monoclinic GaSiTe3 (C2/m); r²SCAN+rVV10 shifted to the HSE06 gap; refractive index at 589 nm for light polarized at 8° to a 3.34; refractive index at 589 nm approximately along c* 3.89; RI at 589 nm (along b) 3.92
Ti2TcRu (Fm-3m); DFT-r2SCAN; Fermi-level density of states 0.66 per eV per atom
tetragonal MnBaS2 (P4/nmm); r²SCAN+rVV10; energy above the hull (EAH) 37 meV/atom; cohesive energy Ec 4.75 eV atom⁻¹; D_calc 4.35 g/cm³ [measured: MnBaS2 (SrZnO2 type, Pnma): density = 4.11 g/cm³ (pycnometry)]
orthorhombic ZnNa2Si (Cmcm); DFT-r2SCAN; Fermi-level density of states 0.056 per eV per atom
GaS (R3m); r²SCAN+rVV10; basal-plane hole effective mass 2.5 mₑ; mh* (∥ c) 0.21 mₑ
tetragonal Sn3Pd12Ge (P4/mmm); DFT-r2SCAN; calculated band gap 0.00 eV
hexagonal Bi3Ca5O12 (P-62m); DFT-r2SCAN; CIELAB lightness 42; CIE a* 1; yellowness (b*) -12; CIELAB chroma C* 12
Rb3(CO3)F (R-3c); DFT-r2SCAN; average Bader charge of Rb 0.88 e; average Bader charge of C 2.28 e; average Bader charge of O -1.35 e; average Bader charge of F -0.88 e
orthorhombic Mg5BaSi3 (Cmcm); DFT-r2SCAN; Ba 5p orbital occupancy per atom 6.0; barium 5p band centre (filled states only, Fermi level at zero) -14.19 eV; Si 3p orbital occupancy per atom 4.4; silicon 3p band centre (filled states only, Fermi level at zero) -2.30 eV
TiWIr6 (P4/mmm); DFT-r2SCAN; atomic volume 14.4 Å³ per atom
orthorhombic Ga3Ag2Mg (Pmc2_1); DFT-r2SCAN; electric field gradient Vzz at Mg 0.32 ×10²¹ V/m²; EFG asymmetry (Mg) 0.76; absolute value of the nuclear quadrupole coupling constant of magnesium 1.53 MHz; highest pure quadrupole resonance frequency of magnesium 0.420 MHz
NaGe3SbTe5 (R3m); r²SCAN+rVV10; absolute value of the nuclear quadrupole coupling constant of antimony 42.9 MHz; highest pure quadrupole resonance frequency of antimony 12.9 MHz
monoclinic WCsF6 (C2/c); r²SCAN+U shifted to the HSE06 gap; RI at 589 nm (along b) 1.55; refractive index at 589 nm for light polarized at 22° to a 1.57; refractive index at 13° from [001] at a wavelength of 589 nm 1.57
orthorhombic FrB3H8 (Cmcm); DFT-HSE06; calculated minimum direct energy gap 7.25 eV; calculated electronic band gap Eg with SOC included 7.09 eV; calculated spin-orbit-corrected direct band-gap energy 7.25 eV
monoclinic Ag2PoBr8 (C2/m); r²SCAN+rVV10; energy above the hull (EAH) 64 meV/atom; cohesive energy Ec 2.21 eV atom⁻¹; D_calc 4.81 g/cm³; DFT+SOC formation energy -0.296 eV atom⁻¹
triclinic C12H18N2Zn (P-1); r²SCAN+rVV10; DOS effective mass md* of the conduction band 8.2 mₑ; effective DOS Nc (T = 300 K) 5.9e+20 cm⁻³; CB1–CB2 separation 0.13 eV; valence-band hole effective mass 5.3 mₑ; hole DOS mass mdh 6.5 mₑ; NV (300 K) 4.2e+20 cm⁻³
orthorhombic CaAgNa2Br5 (Cmc2_1); r²SCAN+rVV10; mh* (∥ c) 2.8 mₑ; a-axis hole effective mass 3.0 mₑ; mh* (∥ b) 35 mₑ
orthorhombic RhBaP (Cmce); DFT-r2SCAN; bulk resistivity times mean free path along the axis where the product is largest 41.0 ×10⁻¹⁶ Ω m²
NiAuBi3 (C2/m); DFT-r2SCAN; N(EF) with SOC 0.39 per eV per atom
tetragonal Fe2LuSi2 (I4/mmm); DFT-r2SCAN (remark: metallic, and in good metals electrons carry most of the heat); K/G 1.92; longitudinal speed of sound 5.45 km s⁻¹; transverse sound velocity 3.02 km s⁻¹; mean sound velocity vm 3.37 km s⁻¹; ΘD 407 K; glass limit of κ_lat 1.1 W m⁻¹ K⁻¹
Ti2Ge3 (Cmce); DFT-r2SCAN; mean atoms-in-molecules (AIM) basin volume for Ti 10.9 Å3; mean atoms-in-molecules (AIM) basin volume for Ge 20.7 Å3
tetragonal MnMo3V4 (P4/mmm); DFT-r2SCAN; logarithmic derivative of the magnetic moment with respect to volume 3.14; bulk modulus (K) 179 GPa
Cm2Se2S (Cmcm); r²SCAN+rVV10; Bader basin volume averaged over Cm sites 20.0 Å3; mean atoms-in-molecules (AIM) basin volume for Se 30.8 Å3; mean atoms-in-molecules (AIM) basin volume for S 27.6 Å3
orthorhombic V2LiO5 (Pmn2_1); r²SCAN+U; electric field gradient Vzz at Li -0.076 ×10²¹ V/m²; EFG asymmetry (Li) 0.39; absolute value of the nuclear quadrupole coupling constant of lithium 0.074 MHz; highest pure quadrupole resonance frequency of lithium 0.038 MHz
monoclinic Ce2LaCs3Te6 (C2/m); r²SCAN+rVV10; largest local spin moment inside an integration sphere 1.05 μ_B
EuCu4As2 (R-3m); DFT-r2SCAN; arsenic 4s band centre (filled states only, Fermi level at zero) -11.76 eV; As 4p orbital occupancy per atom 4.0; arsenic 4p band centre (filled states only, Fermi level at zero) -3.87 eV
TlCoUS3 (Cmcm); DFT-r2SCAN; Fermi-level density of states 0.26 per eV per atom
orthorhombic copper germanate; r²SCAN+U+rVV10; Cu 3d orbital occupancy per atom 9.2; VBM-referenced center of mass of the occupied Cu 3d partial DOS -3.15 eV; Ge 4s orbital occupancy per atom 0.5; VBM-referenced center of mass of the occupied Ge 4s partial DOS -8.05 eV; Ge 4p orbital occupancy per atom 1.0; VBM-referenced center of mass of the occupied Ge 4p partial DOS -4.98 eV
orthorhombic InRu2Y6 (Immm); DFT-r2SCAN; ωp 1.52 eV; rms Fermi velocity ⟨v_F²⟩^(1/2) 1.68 ×10⁵ m/s; ρ0 × λ 38.9 ×10⁻¹⁶ Ω m²; minimum plasma energy ħω_p 1.33 eV; Drude plasma energy (maximum over directions) 1.62 eV; ρλ product along the best axis 34.7 ×10⁻¹⁶ Ω m²
Ca2BiTaO6 (P21/m); DFT-r2SCAN; calculated minimum direct energy gap 2.09 eV; calculated electronic band gap Eg with SOC included 1.60 eV
rhombohedral FePb4Sb3O13 (R3m); DFT-HSE06; calculated minimum direct energy gap 2.33 eV; calculated electronic band gap Eg with SOC included 2.18 eV
monoclinic Ag2CaGe (Cm); DFT-r2SCAN; bulk resistivity times mean free path along the axis where the product is largest 39.4 ×10⁻¹⁶ Ω m²